## methylated a-SiO2 representing SiOCH, with surface densities of 2.8 nm⁻² for Si-CH3 and 1.4 nm⁻² for OH, reaction Ru(tmm)(CO)3 → Ru(tmm)(CO)2* + CO (Ru(tmm)(CO)3 = tricarbonyl(trimethylenemethane)ruthenium) at a full inhibitor layer of HCOOH (bound by HCOOH + OH* → CHO2* + H2O; 1.4 per nm²), less one molecule per cell,, 1.45 nm² supercell, gas pressure 10 Pa
transition-state theory on optB88-vdW//r²SCAN+rVV10 results
remark: not checked against measurements; an unconfirmed saddle; one patch of a glass that a learned potential made; the slab may have a lower form; with estimated vibrations
log10(r_net / s⁻¹) per site at 150 °C, competing reactions neglected: -13.6
log10(r_net / s⁻¹) per site at 250 °C, competing reactions neglected: -11.1
log10(r_net / s⁻¹) per site at 350 °C, competing reactions neglected: -9.4

## clean tungsten (110) surface, reaction Ru(tmm)(CO)3 → C7H5O3Ru* + H* (by C-H scission; Ru(tmm)(CO)3 = tricarbonyl(trimethylenemethane)ruthenium) at a full inhibitor layer of butanethiol (bound by BuSH → C4H9* + S* + ½ H2; 2.7 per nm²), 1.48 nm² supercell, gas pressure 10 Pa
transition-state theory on rev-vdW-DF2//r²SCAN+rVV10 results
remark: not checked against measurements; an unconfirmed saddle; assumes that the H is carried off; the inhibitors move aside, over an unknown barrier; with estimated vibrations
log10(r_net / s⁻¹) per site at 150 °C, competing reactions neglected: -8.4
log10(r_net / s⁻¹) per site at 250 °C, competing reactions neglected: -7.4
log10(r_net / s⁻¹) per site at 350 °C, competing reactions neglected: -6.7